First-principles data

When a pair made of Al-site C and O-site C (C(Al)–C(O)) in alpha-Al2O3 (space group R-3c, no. 167) (charge 0, spin 1/2, about C1 symmetry, nucleus: Al with 5 O at 1.84 to 2.00 Å and 1 C at 2.06 Å, 2.06 Å from the atom with the most spin) is calculated with PBEsol on HSE06 geometries (remark: the isotropic part lacks core polarization), the isotropic ²⁷Al hyperfine coupling a is 56.6 MHz and the axial ²⁷Al hyperfine coupling b (A∥ = a + 2b) is 8.18 MHz. We ran DD-PBE0 on HSE06 geometries on Al-site Cr (Cr(Al)) in 2H-AlN (charge +1, spin 1, about C3v symmetry, nucleus: Al with 4 N at 1.88 to 1.92 Å, 4.95 Å from the atom with the most spin) (remark: the isotropic part lacks core polarization) and found that its isotropic ²⁷Al hyperfine coupling a is 0.18 MHz and its axial ²⁷Al hyperfine coupling b (A∥ = a + 2b) is 0.16 MHz.